- silanol-terminated alpha-cristobalite SiO2 (101) surface, 4.9 OH nm⁻², all single silanols, etch step (*NH)3SiF + HF(g) + HF(g) → (*NH)2SiF2 + *NH2 + HF(g) (HF breaking the Si-N back bond, with a second HF as the proton's relay; NH in place of three of the site's O neighbours), 1.63 nm² cell: r²SCAN+rVV10 (remark: not checked against measurements; a better way to the gas may need less) desorption energy of the gaseous reaction product 0.61 eV
- Si(100)-(2×1):H, one H per surface dimer atom, reaction Si-H* + Mn(EtCp)2 → Si-Mn(EtCp)* + EtCpH (ligand exchange on a hydrogen-ended surface), 1.18 nm² cell: HSE06-D3(BJ)//r²SCAN+rVV10 (remark: not checked against measurements; the path was followed in a higher electronic state) energy cost of desorbing the gaseous product from the surface 0.34 eV